Calculated properties

We ran r²SCAN on IrOs7Si4Ti4 (P-43m) and found that its magnetization M is 0.04 μB/atom.

We ran r²SCAN on AgGa3Mg6 (P21/m) and found that its mean atomic volume is 19.0 Å3/atom.

When BrCsPb26Se26 (Fm-3m) is calculated with HSEsol, the mean atomic volume is 28.9 Å3/atom.

When Lu7HfW11SbO48 (P1) is calculated with r²SCAN, the E_form is -2.77 eV per atom.

We ran r²SCAN on BaNaO6ScW (F-43m) and found that its bulk modulus B is 161 GPa.

When beta-calcium tetraborate (ion: Cu, by: interstitial, directions: 1) is calculated with HSE06 (on a learned potential's structures, which DFT didn't relax again where its forces were small, with any size correction from that potential's own relaxations, and in HSE06's lattice), the HSE06 diffusion barrier for interstitial copper along the most favourable path is 1.48 eV.

We ran r²SCAN on OSc2SiSnTb2 (C2/m) and found that its bulk modulus B is 93 GPa.

We ran r²SCAN on the ClO15Pt7Rh(12-32) surface (R3) and found that its surface energy is 1.40 J m⁻².

When calcium thorium phosphate (Pnma) is calculated with HSE06, the computed smallest direct band-gap energy Eg,dir is 7.12 eV.

When CuAs2O4 (P42/mbc) is calculated with r²SCAN+U+rVV10, quasi-harmonic to first order, the mean linear thermal expansivity α (r2SCAN+U, T = 300 K) is 12.4 ppm/°C, the r2SCAN+U Grüneisen parameter γ at room temperature is 0.69, the r2SCAN+U thermal pressure coefficient at room temperature is 1.53 MPa/K, the coefficient of linear thermal expansion (CLTE) in the a direction at room temperature calculated with r²SCAN+U is 19.0 ppm/°C, the coefficient of linear thermal expansion in the b direction at room temperature calculated with r2SCAN+U is 19.0 ppm/°C and the linear thermal expansion coefficient αc at room temperature calculated with r²SCAN+U is -0.8 ppm/°C.

We ran r²SCAN+rVV10 on ClF2Sn (Cm) and found that its computed Eg is 3.49 eV.

When a neutral N vacancy in NaYZr2N4 (R-3m) (N-rich) is calculated with PBEsol, the formation enthalpy is 3.15 eV.